Computed values

| formula | symmetry | case | functional | isotropic average of the lattice thermal conductivity κl at 300 K from MLP-based BTE calculations [W/mK] | lattice thermal conductivity along the most conductive direction at 300 K from the Boltzmann transport equation with a machine-learned potential [W/mK] | lowest directional lattice thermal conductivity at 300 K from the Boltzmann transport equation with a machine-learning interatomic potential [W/mK] | κL anisotropy (max/min) at 300 K from the phonon BTE with an ML potential | average lattice thermal conductivity without isotope scattering at 300 K from the Boltzmann transport equation with a machine-learned interatomic potential [W/mK] | phonon ⟨Γ/ω⟩ at 300 K (MLIP, BTE) [%] |
|---|---|---|---|---|---|---|---|---|---|
| Mg3NiO4 | Pm-3m, #221 | temperature: 300, grain: 20 | Boltzmann equation in PET-OMat, on a structure that the potential relaxed and DFT didn't | 27.03 | 27.03 | 27.03 | 1.00 | 28.22 | 1.22 |
| Rb6Cd3V4S16 | I-43d, #220 | temperature: 300 | Boltzmann equation in PET-MAD, on a structure that the potential relaxed and DFT didn't | 0.39 | 0.39 | 0.39 | 1.00 | 0.40 | 6.12 |
| Cs3Cu2AuP2 | C2/m | temperature: 300 | Boltzmann equation in PET-MAD, on a structure that the potential relaxed and DFT didn't | 0.51 | 0.56 | 0.47 | 1.19 | 0.51 | 7.10 |
| ScSbO4 | I41md, #109 | temperature: 300 | Boltzmann equation in PET-MAD, on a structure that the potential relaxed and DFT didn't | 19.70 | 24.22 | 17.44 | 1.39 | 19.78 | 1.07 |